Calculated properties

Task: estimate the r2SCAN+rVV10 result for Al6Zn2Cu [P-62m].
Answer: average DOS within approximately ±0.2 eV of the Fermi level 0.255 states/eV per atom

Task: estimate the DFT (PBEsol) result for InGa2BSb4 [Pm] (+3% biaxial strain in the (001) plane, other dimensions held) (remark: doubtful: the average over energy may be far from the value at the Fermi level itself, and can even change the other way).
Answer: average DOS within approximately ±0.2 eV of the Fermi level 0.077 states/eV per atom

Task: estimate the r2SCAN meta-GGA result for AlIn2Sb3 [Cmc2_1].
Answer: atomic volume 33.1 Å³/atom

Task: estimate the PET-OMat-S (machine-learned potential) result for ZnCd4Se2Te3 [Imm2].
Answer: lowest ω_opt(Γ) (< 0 if imaginary) 31.29 1/cm

Task: estimate the DD-r2SCANH result for BaMg2As2O8 [R-3] (at 1.5 GPa).
Answer: calculated lowest direct bandgap 7.676 eV

Task: estimate the PBEsol+SOC result for AuO2F6 [P-1].
Answer: max. atomic spin moment m_s 0.435 μ_B and maximum absolute m_orb over all atomic sites 0.002 μ_B

Q: What does SG4 give for Zn2IrSr [R3m] (-4.5% equibiaxial strain in (0001))?
A: The lowest ω_opt(Γ) (< 0 if imaginary) is 33.94 1/cm.

Task: estimate the mBJ result for GaAg2BO4 [I-4] (+1.5% biaxial (001) strain at constant perpendicular cell length).
Answer: calculated lowest direct bandgap 2.215 eV